Boltzmann equation in r2SCAN run on delafossite YCuO2 (R-3m) finished: mean lattice thermal conductivity in r2SCAN at 300 K = 20.3 W/(m K)
r2SCAN run on MoNbIn4S4 (#6), wavelength: 633, thickness: 10 finished: chroma C* = 6, share of sunlight that a flat surface absorbs = 37 %, transmittance of daylight through a film 10 nm thick = 38 %, width of the hyperbolic range of photon energy = 0.73 eV, contrast of the reflectance between polarisations at 633 nm = 7 points
r2SCAN, static, by perturbation theory run on BaSbS2F (#7) finished: powder-averaged static d = 19.55 pm/V, largest static d for like polarisations = 37.24 pm/V
r2SCAN+rVV10 run on caustic soda (#14) finished: density = 2.29 g/cm³, energy above competing phases = -140 meV/atom, cohesive energy = 3.58 eV/atom [experiment: NaOH (Cmcm): density = 2.03 g/cm³, cohesive energy = 999.75 kJ/mol (298 K)]
r2SCAN run on Rh3Ca2Na2H12 (#69) finished: net magnetic moment = 0.00 μB per atom
Boltzmann equation in PET-MAD, on a structure that the potential relaxed and DFT didn't run on stannite-type GaZn2CuS4, temperature: 300 finished: share of the lattice thermal conductivity that is tunnelling between modes at 300 K by the Boltzmann equation in a learned potential = 1 %, share of the heat-carrying phonons' scattering that is by four-phonon collisions at 300 K by the Boltzmann equation in a learned potential = 18 %, free path beyond which half of the heat is carried at 300 K by the Boltzmann equation in a learned potential = 226.9 nm
PBE run on Ga3SrSi (#107) finished: formation energy = -0.33 eV per atom
r2SCAN run on AlGaPtLi (#216) finished: resistivity at 300 K = 8.2 μΩ cm